α-quartz SiO$_2$ in P3$_2$21 by LDA => calculated E$_g$ 5.7 eV; vs measured: band gap = 9.0 eV (quartz, approximate)
Ni$_3$AgIn$_8$ intermetallic in P422 by SevenNet-0 (machine-learned potential) => Voigt–Reuss–Hill shear modulus 9.16 GPa, E$_{VRH}$ 25.93 GPa, highest Γ-point phonon frequency of the simulation cell 166.7 1/cm, AgIn$_2$–NiIn$_2$ mixing energy (I4/mcm endmembers as reference) 21.13 meV/atom, ν (Hill average) 0.415, isotropic aggregate V$_P$ 2.773 km/s
HfTiO4 in P2/c, (001) surface, 7.7 Å film by HSE06 => ionisation energy 7.1 eV
LaSbO$_4$ in Pbcn by PBEsol => calculated E$_g$ 3.1 eV
InAlN$_2$ (indium aluminum nitride) in Pna2$_1$, (010) surface plane, t$_{film}$ = 6.6 Å by PBEsol => average nearest-neighbor distance ⟨d$_{NN}$⟩ 1.898 Å, separation of the film's two opposite outermost atomic planes 5.291 Å, closest atom–atom distance 1.791 Å
body-centered cubic Nb by WC => electronic DOS in a window of about ±0.4 eV centered on the Fermi energy 1.320 states/eV per atom
FePtGeSi in P2$_1$ by MACE-MPA-0 (machine-learned potential) => min. optical phonon freq. at Γ (imag. as negative) 66.18 1/cm
tetrataenite (NiFe), (110) surface plane, t$_{film}$ = 10.5 Å by PBEsol (remark: doubtful) => spin polarization ratio near the Fermi energy -60.18 %